Calculated properties

| crystal | symmetry | case | functional | remark | result |
|---|---|---|---|---|---|
| Nb2MoVS8 | Pmm2 | As replacing S (next to 1 Mo and 2 Nb), 6.25% As doping | HSE06+D3(BJ) | - | maximum spin magnetic moment on a single atom 1.475 Bohr magnetons |
| Rb2ReI6(111) surface | Fm-3m | 6.5 Å thick film | DFT (PBEsol) | not the ground state | maximum spin magnetic moment on a single atom 2.134 Bohr magnetons |
| MnHg15S16 | I-43m | - | DFT (r2SCAN) | - | maximum spin magnetic moment on a single atom 4.324 Bohr magnetons |
| MnTa2F12 | P-1 | - | r2SCAN+rVV10 | - | maximum spin magnetic moment on a single atom 4.424 Bohr magnetons |
| V2AgO6(110) surface | P-1 | 9.9 Å thick film | HISS | - | maximum spin magnetic moment on a single atom 0.609 Bohr magnetons |
| NiTa2O6 | P42/mnm | (001) surface, 18.0 Å film | DFT (PBEsol) | - | maximum spin magnetic moment on a single atom 1.554 Bohr magnetons |
| Sc7NiI12 | R-3 | neutral Sc self-interstitial, 40-site supercell | B1WC | - | maximum spin magnetic moment on a single atom 0.602 Bohr magnetons |
| K2NiF4-type Ba2ZrO4 | - | Cs replacing Ba, 1/10 substitution | DFT (r2SCAN) | - | maximum spin magnetic moment on a single atom 0.190 Bohr magnetons |
| spinel Mg2VO4 | - | - | HISS | - | maximum spin magnetic moment on a single atom 0.821 Bohr magnetons |
| BaSrCuSi2O7 | P21 | - | r2SCAN0 | - | maximum spin magnetic moment on a single atom 0.821 Bohr magnetons; E_mix (ref. Ba2CuSi2O7 and Sr2CuSi2O7, both P-421m) -0.440 meV atom⁻¹ |
| tetragonal barium titanate | - | neutral O vacancy (next to 1 Ti), 30-site supercell | SCAN+rVV10 | - | maximum spin magnetic moment on a single atom 0.245 Bohr magnetons |
| NiVO4(110) surface | C2/c | 9.0 Å thick film | BLYP | - | maximum spin magnetic moment on a single atom 1.563 Bohr magnetons |